DFT results

With HSE06 hybrid DFT, we obtain for LaHCl2 [R3m] a calculated Eg of 5.6 eV.